Q: What does HISS give for V(O) in cubic Y2O3 (net spin 0 μB at charge 0 and 1 μB at charge -1) (remark: such values missed their lab check)?
A: The vertical photoionisation energy for electron release from charge state -1 is 1.19 eV.

Q: What does r2SCAN+rVV10 give for a slab model of the orthorhombic Pca21 ZrO2 (110) surface (free-standing, 3 cation layers) (polar axis c, bare) (remark: not checked against measurements; the film left that phase as it relaxed, and what it became depends on the search)?
A: The mean surface M–(μ_2-O) bond distance is 2.00 angstrom, the average q_Bader of surface O bound to 2 cations is -1.24 e, the mean surface M–(μ_3-O) bond distance is 2.14 angstrom and the average q_Bader of surface O bound to 3 cations is -1.33 e.

Q: What does PBE0-D3(BJ)//ωB97X-D3(BJ) give for dissociative electron ionisation of isolated Ru(C2H4)(CO)4 (products: Ru(C2H4)(CO)3, CO⁺, 2 e⁻) (remark: not checked against measurements)?
A: The thermodynamic threshold (T = 0 K) is 15.47 eV.

Task: estimate the HSE06 on r2SCAN geometries result for an O atom (bonded to 2 Ga and 1 Zn; 2.80 Å from the defect) at an O vacancy holding two H (charge 0; as two H on metals; the missing O was bonded to 1 Ga and 2 Zn; nearest metals Zn at 1.8 Å, Zn at 1.9 Å, Ga at 2.4 Å, Zn at 3.3 Å and Ga at 3.3 Å) in a-InGaZnO (In:Ga:Zn = 1:1:4) (remark: such values missed their lab check; a learned potential made the glass).
Answer: ¹⁷O quadrupole coupling constant (C_Q) 5.03 MHz